DFT results

DFT (PBEsol) predicts that hcp Mg (P63/mmc) (+3% biaxial strain in the (10-10) plane, other dimensions held) has a density of states within about 0.2 eV of the Fermi level of 0.431 states/eV per atom, an energy relative to the unstrained cell of 9.435 meV/atom and a mean in-plane stress, positive in tension of 2.248 GPa. DFT (PBE) gives ZrHfCo4Si4 (#65) a density of states within about 0.2 eV of the Fermi level of 0.511 states/eV per atom. RPBE gives CaHfAg2Sn4 (P4/mmm) (-1% uniaxial strain along [110]) a density of states within about 0.2 eV of the Fermi level of 0.413 states/eV per atom. RPBE predicts that NiCo3C2 (#6) has a density of states within about 0.2 eV of the Fermi level of 0.694 states/eV per atom. DFT (PBEsol) predicts that HfZrSiGe (#25) (on the lattice of ZrVSiGe) has a density of states within about 0.2 eV of the Fermi level of 0.319 states/eV per atom. DFT (PBE) predicts that cubic Ti3Sb (-3% uniaxial strain along [110]) has a density of states within about 0.2 eV of the Fermi level of 1.631 states/eV per atom, an energy relative to the unstrained cell of 2.865 meV/atom and a uniaxial stress, positive in tension of -2.183 GPa. PW91 predicts that Ag3Co (#65) has a density of states within about 0.2 eV of the Fermi level of 0.733 states/eV per atom, a mean Fermi velocity of 4.370 10⁵ m/s, a spin polarisation near the Fermi level of -59.70 % and a largest spin moment on one atom of 1.804 μB. DFT (r2SCAN) gives Sn2NaAs2 (#166) (+2.4% uniaxial strain along [1-100]) a density of states within about 0.2 eV of the Fermi level of 0.235 states/eV per atom. DFT (PBE) gives Al4Ni3Pt (#6) a density of states within about 0.2 eV of the Fermi level of 0.350 states/eV per atom. DFT (PBE) predicts that ZrMgSb2 (#166) has a density of states within about 0.2 eV of the Fermi level of 0.361 states/eV per atom and a mean Fermi velocity of 5.292 10⁵ m/s. LAK predicts that BiY (#225) (on the lattice of YSb) has a density of states within about 0.2 eV of the Fermi level of 0.126 states/eV per atom. DFT (r2SCAN) predicts that OsLiGe2O6 (#225) (on the lattice of LiOsPb2O6) has a density of states within about 0.2 eV of the Fermi level of 0.310 states/eV per atom.